Simulation summary

Ca2VO3 in Immm, -1.6% uniaxial strain along [010] / DFT (PBEsol) / net magnetic moment μ: 0.00 μB/atom
tetragonal Zr5Cd in P4/mmm, #123 / DFT (PBEsol) / elastic modulus C33: 132.1 GPa / elastic modulus C44: 49.46 GPa / isotropically averaged Drude plasma energy: 3.986 eV / unscreened plasma energy in the basal plane: 4.284 eV / direction-averaged resistivity scaling figure of merit (ρ_0λ): 12.33 10⁻¹⁶ Ω m² / ρλ perpendicular to the c-axis: 10.31 10⁻¹⁶ Ω m²